Simulation summary

HSE06 gives the (Sn_Hf + H_i) complex in monoclinic hafnium dioxide in P2_1/c (charge 0, spin 1/2, about C1 symmetry, nucleus: Sn with 6 O at 2.05 to 2.34 Å, part of the defect and with the most spin) (remark: this charge is never the stable one; the isotropic part lacks core polarization) a smallest-magnitude ¹¹⁹Sn A-tensor principal component of -25950 MHz, an A(¹¹⁹Sn) principal value (middle in magnitude) of -25961 MHz and a principal ¹¹⁹Sn hyperfine coupling constant of largest magnitude of -26168 MHz.
HSE06 gives Sn on Si's site next to interstitial O in α-quartz SiO2 in P3221 (charge +1, spin 1/2, about C1 symmetry, nucleus: Sn with 5 O at 1.88 to 2.24 Å, part of the defect, 2.2 Å from the atom with the most spin) (remark: the isotropic part lacks core polarization) a smallest-magnitude ¹¹⁹Sn A-tensor principal component of 50.6 MHz, an A(¹¹⁹Sn) principal value (middle in magnitude) of 53.8 MHz and a principal ¹¹⁹Sn hyperfine coupling constant of largest magnitude of 59.8 MHz.
HSE06 predicts that a vacancy of O in rutile SnO2 in P42/mnm (charge +1, spin 1/2, about C2v symmetry, nucleus: Sn with 5 O at 2.01 to 2.06 Å, with the most spin, mean of 2 alike) (remark: the isotropic part lacks core polarization) has a smallest-magnitude ¹¹⁹Sn A-tensor principal component of -2600 MHz, an A(¹¹⁹Sn) principal value (middle in magnitude) of -2603 MHz and a principal ¹¹⁹Sn hyperfine coupling constant of largest magnitude of -2814 MHz.
HSE06 predicts that Sn_Si in β-silicon nitride (charge -1, spin 1/2, about Cs symmetry, nucleus: Sn with 4 N at 2.03 to 2.11 Å, part of the defect and with the most spin) (remark: this charge is never the stable one; the isotropic part lacks core polarization) has a smallest-magnitude ¹¹⁹Sn A-tensor principal component of -11247 MHz, an A(¹¹⁹Sn) principal value (middle in magnitude) of -11251 MHz and a principal ¹¹⁹Sn hyperfine coupling constant of largest magnitude of -11852 MHz.